DFT results

compound & case & functional & remark & lattice constant a [Å] \\
\hline
zb-GaN:Li,Nb with Li on 12.5% and Nb on 12.5% of cation sites & cell and ions relaxed to zero stress, single Ga$_{36}$Li$_{6}$Nb$_{6}$N$_{48}$ SQS cell & r²SCAN+rVV10 & not checked against measurements & 4.539 \\